TiTaGe2Si2 (F222), (110) surface, 4.2 Å film / LDA / electron work function 4.7 eV
(100)-oriented germania surface (P43212), film thickness 10.0 Å / vdW-DF-cx / specific surface energy 0.6 J m-2
SnGe (P3m1), tin-site indium (InSn) (site 2 of 4), doped with 6.25% indium and biaxially strained by +1% in the (0001) plane / GGA-PBEsol / theoretical ε(lowest unoccupied) − ε(highest occupied) 0.000 eV
In2ScGaO6 (R3) / GGA-PBEsol / density 6.314 g/cm^3 / ⟨dNN⟩ 2.024 angstrom / cell parameter a 5.324 angstrom / unit-cell parameter c 14.15 angstrom / Sc–neighbour distance averaged over the 6 closest atoms 2.118 angstrom / Ga–neighbour distance averaged over the 6 closest atoms 2.020 angstrom
Pb3SiC2 (P3m1) / SCAN / electronic density of states near the Fermi level (within about 0.2 eV) 0.289 states/eV per atom
thortveitite-type indium disilicate, neutral silicon vacancy (VSi), 33-atom simulation cell / r2SCAN+rVV10 / net spin magnetisation per cell 4 Bohr magnetons / largest on-site spin moment 0.880 Bohr magnetons
LaY3N4 (Pm-3m) / GGA-PBE / density 6.065 g/cm^3 / ⟨dNN⟩ 2.509 angstrom / cell parameter a 5.018 angstrom / La–neighbour distance averaged over the 6 closest atoms 2.509 angstrom / Y–neighbour distance averaged over the 6 closest atoms 2.509 angstrom
rutile MoO2 (P42/mnm), (001) surface, 5.4 Å film / r2SCAN+rVV10 / electronic density of states near the Fermi level (within about 0.2 eV) 0.258 states/eV per atom
TaNb2N3 (P21/m) / r²SCAN / electronic density of states near the Fermi level (within about 0.4 eV) 0.390 states/eV per atom
Au2InSnSb2 (R3m) / GGA-PBEsol / electronic density of states near the Fermi level (within about 0.4 eV) 0.415 states/eV per atom
HfNb2CN2 (C2/m) / r²SCAN / cell volume per atom 11 Å³ per atom
cubic rubidium hexaiodoplatinate / GGA-PBEsol / vL (polycrystal) 1.940 km/s / polycrystalline transverse sound velocity 1.027 km/s / elastic Debye temperature θD 101.3 K
GeSi3O8 (Cmmm), neutral Si vacancy (site 2 of 2), 24-atom cell, from the pure elements / SevenNet-l3i5 (machine-learned potential) / ΔEf 14.3 eV
CdZnSe2 (P3m1) / vdW-DF2 / cell volume per atom 30 Å³ per atom
(11-20)-oriented InGaAs2 surface (P3m1), film thickness 6.3 Å / GGA-PBEsol / CBM depth below vacuum 4.4 eV
(10-10)-oriented HfTa2O6 surface (P-3m1), film thickness 6.3 Å / r²SCAN (remark: doubtful: it includes the strain energy of another functional's geometry) / specific surface energy 0.7 J m-2
(001)-oriented rock-salt nickel hydride surface, film thickness 7.4 Å / GGA-PBEsol / electron work function 5.0 eV
Cd3SnS4 (Cmmm), As substituting for S (next to 4 Cd and 2 Sn), 6.25% As / GGA-PBEsol (remark: doubtful: the average over energy may be far from the value at the Fermi level itself, and can even change the other way) / electronic density of states near the Fermi level (within about 0.4 eV) 0.157 states/eV per atom
(11-20)-oriented Al2Cu surface (P-3m1), film thickness 4.3 Å / LDA (remark: doubtful: it includes the strain energy of another functional's geometry) / specific surface energy 1.3 J m-2
(010)-oriented HfZr3O8 surface (Immm), film thickness 3.5 Å / GGA-PBE / ⟨dNN⟩ 2.061 angstrom / extent of the slab's atomic coordinates along the surface normal 2.575 angstrom / shortest interatomic contact 2.044 angstrom
LaTi3Si4 (Pm) / GGA-PBEsol (remark: doubtful: it includes the strain energy of another functional's geometry) / E_form -0.6 eV per atom
LiMgPdHg (F-43m) / PET-OMat-S (machine-learned potential) / E_form -0.5 eV per atom
Ge4Si (I-4m2), silicon-site phosphorus (PSi), 1/6 substitution / LDA (remark: doubtful: it includes the strain energy of another functional's geometry) / substitutional energy 0.6 eV
WMo3Se8 (P-6m2), neutral Se vacancy (site 1 of 4), 36-atom cell, from the pure elements / PET-OMat-S (machine-learned potential) (remark: doubtful: it includes the strain energy of another functional's geometry) / ΔEf 3.0 eV
SnGeO4 (P-421m), (100) surface, 9.2 Å film / GGA-PBEsol / CBM depth below vacuum 6.3 eV
Mg2TiSiO6 (R3) / GGA-PBEsol / cell parameter a 4.959 angstrom / unit-cell parameter c 13.09 angstrom
(001)-oriented rock-salt lead(II) selenide surface, film thickness 6.1 Å / GGA-PBEsol / ⟨dNN⟩ 2.794 angstrom / extent of the slab's atomic coordinates along the surface normal 2.845 angstrom / shortest interatomic contact 2.794 angstrom
HfZrP2Cl2 (Pm) / PBE+D3(BJ) / Voigt–Reuss–Hill shear modulus 21.62 GPa / E_VRH 53.15 GPa / Poisson's ratio (Hill) 0.229
K3RbTa4O12 (C2) / LDA (remark: doubtful) / hole effective mass (harmonic mean over directions) 6.088 m₀
HfSSe (P3m1), sulfur-site antimony (SbS) (site 3 of 3), 1/12 substitution / GGA-PBE (remark: doubtful: it includes the strain energy of another functional's geometry) / substitutional energy 3.1 eV
Al3Ga3As4Sb2 (Cm) / r2SCAN+D3(BJ) / average electron effective mass 0.10 m₀
MgO (Fm-3m), neutral Mg vacancy, 32-atom cell / r²SCAN / average nearest-neighbor outward relaxation at the defect site 0.095 angstrom / largest host-atom relaxation distance 0.095 angstrom